First-principles data

Sr2InSbO6 (C2/m); r2SCAN meta-GGA; energy of formation -2.42 eV per atom
Be2Zn4S2Te3Se (C2); r2SCAN meta-GGA; energy of formation -0.69 eV per atom
SrAgSi (P6_3/mmc); PET-MAD-S 1.6 (machine-learned potential); energy of formation -0.39 eV per atom
In4GaN3As2 (R3m); r2SCAN meta-GGA; energy of formation 0.07 eV per atom
NbCuIn2 (P4/mmm); r2SCAN meta-GGA; energy of formation -0.02 eV per atom
TaPd2Ga (P4/mmm); GGA-PBEsol; energy of formation -0.47 eV per atom
Ru2Si (Fm-3m); GGA-PBEsol; energy of formation -0.10 eV per atom
TaNb3Cr8 (P-4m2); r2SCAN meta-GGA; energy of formation 0.13 eV per atom
MgLi2SiSe4 (Pmn21); r2SCAN meta-GGA; energy of formation -1.14 eV per atom
BaLaAuTe3 (Cmcm); MACE-MPA-0 (machine-learned potential); energy of formation -1.34 eV per atom
Mo3Ir2Cu3 (Amm2); PET-MAD-S 1.6 (machine-learned potential); energy of formation 0.15 eV per atom
Mn3Sn (Pm-3m); DFT-LDA (remark: not the ground state; doubtful: it includes the strain energy of another functional's geometry); energy of formation 0.59 eV per atom